Calculated properties

BaSrZn2Ge2 (P-6m2, No. 187), Va_Ba× center, 24 atoms per supercell, pure elements as reference by SevenNet-l3i5 (machine-learned potential) => defect formation energy 2.4 eV
Si4Ge3C (P-43m, No. 215), C_i× center, 32 atoms per supercell, pure elements as reference by MACE-MPA-0 (machine-learned potential) => defect formation energy 1.3 eV
W2Mo2Te5SSe2 (Cm, No. 8), F_i× center, 24 atoms per supercell, pure elements as reference by rVV10 => defect formation energy -1.7 eV
MgCd2STe2 (I-4m2, No. 119), H_i× center, 30 atoms per supercell, pure elements as reference by optB88-vdW (remark: doubtful: it includes the strain energy of another functional's geometry) => defect formation energy 1.5 eV
SiGe (R-3m), neutral Si interstitial, 64-atom cell, Ge-rich by DFT-LDA (remark: doubtful: it includes the strain energy of another functional's geometry) => defect formation energy 3.2 eV
CoNiSi4 (Pmmn, No. 59), Si_Ni× center, 24 atoms per supercell, pure elements as reference by rSCAN (remark: doubtful: it includes the strain energy of another functional's geometry) => defect formation energy 3.5 eV
hexagonal-diamond Ge (P6_3/mmc, No. 194), Va_Ge× center, 48 atoms per supercell, pure elements as reference by GGA-PBEsol => defect formation energy 2.2 eV [experimental value: Ge (Fd-3m): vacancy formation energy 2 eV (quenching)]
Y2Ga2AlInN6 (P1, No. 1), Va_N× center (site 4 of 6), 36 atoms per supercell, pure elements as reference by GGA-PBE => defect formation energy 2.7 eV